Simulation summary

amorphous InGaZnO4 of low density (5.24 g/cm³), O atom (neighbours Zn at 1.95 Å (which has 4 O), Zn at 1.95 Å (4 O), In at 2.16 Å (5 O), In at 2.29 Å (4 O); 4.57 Å from the defect) at an O vacancy holding one H (charge 0; as H on metal; the missing O was bonded to 1 In, 1 Ga and 1 Zn; nearest metals Zn at 1.9 Å, In at 2.3 Å, Ga at 3.2 Å, In at 3.7 Å and In at 3.8 Å)
functional: DFT-r2SCAN
remark: a learned potential made the glass; it may ionize in a larger cell; this form is never the stable one in HSE06
atomic s spin population ρs in the PAW sphere: 0.010 electrons
l = 1 projected spin population in the atom's PAW augmentation sphere: 0.003 electrons